{"compound": "InP", "space_group": "F4̄3m, cubic", "system": "shear plane (111), shear direction [112̄], constant isotropic confining pressure 8 GPa, all other stresses relaxed, stress and strain zeroed after pressurization", "method": "DFT (r2SCAN)", "interatomic distance of the most elongated In-P neighbor pair at 0% applied shear strain [angstrom]": 2.478, "interatomic distance of the most elongated In-P neighbor pair at 1.4% applied shear strain [angstrom]": 2.479, "interatomic distance of the most elongated In-P neighbor pair at 3.5% applied shear strain [angstrom]": 2.480, "interatomic distance of the most elongated In-P neighbor pair at 7% applied shear strain [angstrom]": 2.483, "interatomic distance of the most elongated In-P neighbor pair at 10.5% applied shear strain [angstrom]": 2.486, "interatomic distance of the most elongated In-P neighbor pair at 14% applied shear strain [angstrom]": 2.490}